crystal, functional, remark, result
a-HZO (Zr:Hf = 94:6), r2SCAN+rVV10, a learned potential made the glass, harmonic specific heat at 500 K 0.521 J g⁻¹ K⁻¹; harmonic specific heat at 600 K 0.538 J g⁻¹ K⁻¹
amorphous barium zinc silicon oxide (Ba0.45Zn0.32Si0.23O1.23), r2SCAN+rVV10, a learned potential made the glass, harmonic specific heat at 100 K 0.212 J g⁻¹ K⁻¹; harmonic specific heat at 150 K 0.282 J g⁻¹ K⁻¹; harmonic specific heat at 200 K 0.332 J g⁻¹ K⁻¹; harmonic specific heat at 250 K 0.369 J g⁻¹ K⁻¹; harmonic specific heat at 300 K 0.397 J g⁻¹ K⁻¹; harmonic specific heat at 400 K 0.434 J g⁻¹ K⁻¹
amorphous Ge47Te53, r2SCAN with HSE06's shift, a learned potential made the glass, refractive index at 1550 nm 4.658
amorphous lanthanum hafnium zirconium oxide (La0.48Hf0.44Zr0.08O1.76), r2SCAN+rVV10, a learned potential made the glass, average BEC of Hf 4.81 e; average BEC of La 4.16 e; average BEC of O -2.56 e; average BEC of Zr 4.80 e